Q: What does r2SCAN give for Cu₂LaGeN (#63)?
A: The unscreened free-carrier plasma energy ħω_p is 4.55 eV, the minimum unscreened ħω_p over polarizations is 3.98 eV, the energy of the lowest plasmon mode is 14.48 eV, the localized surface plasmon resonance quality factor −ε_1/ε_2 at 633 nm is 0.17, the solar absorptance at zero transmittance is 47 % and the luminous transmittance T_lum for a 10 nm thin film is 49 %.

Q: What does r2SCAN give for IrY₂ (#62)?
A: The unscreened free-carrier plasma energy ħω_p is 2.69 eV, the minimum unscreened ħω_p over polarizations is 1.99 eV, the energy of the lowest plasmon mode is 12.69 eV, the solar absorptance at zero transmittance is 48 %, the luminous transmittance T_lum for a 10 nm thin film is 29 % and the spectral width of the indefinite-permittivity range is 0.00 eV.

Q: What does r2SCAN give for Zr4NbRh3 (P4/mmm)?
A: The unscreened free-carrier plasma energy ħω_p is 4.27 eV, the minimum unscreened ħω_p over polarizations is 2.60 eV, the energy of the lowest plasmon mode is 11.30 eV, the localized surface plasmon resonance quality factor −ε_1/ε_2 at 633 nm is 0.33, the solar absorptance at zero transmittance is 37 % and the luminous transmittance T_lum for a 10 nm thin film is 26 %.

Task: estimate the r2SCAN result for Y3ZnAl3Si2 (P-62m).
Answer: unscreened free-carrier plasma energy ħω_p 3.03 eV, minimum unscreened ħω_p over polarizations 2.70 eV, energy of the lowest plasmon mode 14.87 eV, solar absorptance at zero transmittance 44 %, luminous transmittance T_lum for a 10 nm thin film 15 % and spectral width of the indefinite-permittivity range 0.00 eV

Task: estimate the r2SCAN result for Ga₃Ir₂Ru (#65).
Answer: unscreened free-carrier plasma energy ħω_p 5.85 eV, minimum unscreened ħω_p over polarizations 5.67 eV, energy of the lowest plasmon mode 19.83 eV, solar absorptance at zero transmittance 46 %, luminous transmittance T_lum for a 10 nm thin film 32 % and spectral width of the indefinite-permittivity range 0.00 eV

Task: estimate the r2SCAN result for TiScS (#129).
Answer: unscreened free-carrier plasma energy ħω_p 1.54 eV, energy of the lowest plasmon mode 18.58 eV, solar absorptance at zero transmittance 54 %, luminous transmittance T_lum for a 10 nm thin film 36 % and absorptive part ε_2 of the interband dielectric function averaged from 800 to 2500 nm 25

Task: estimate the r2SCAN+rVV10 result for Bi₂Ba₆NF (#225).
Answer: unscreened free-carrier plasma energy ħω_p 3.32 eV, energy of the lowest plasmon mode 1.46 eV, width of the transparency window above the plasmon 0.00 eV, solar absorptance at zero transmittance 61 %, luminous transmittance T_lum for a 10 nm thin film 61 % and absorptive part ε_2 of the interband dielectric function averaged from 800 to 2500 nm 8.2

Task: estimate the r2SCAN result for Ir₂Mg₂Ge (#127).
Answer: unscreened free-carrier plasma energy ħω_p 4.66 eV, minimum unscreened ħω_p over polarizations 3.47 eV, energy of the lowest plasmon mode 14.45 eV, solar absorptance at zero transmittance 47 %, luminous transmittance T_lum for a 10 nm thin film 25 % and spectral width of the indefinite-permittivity range 0.64 eV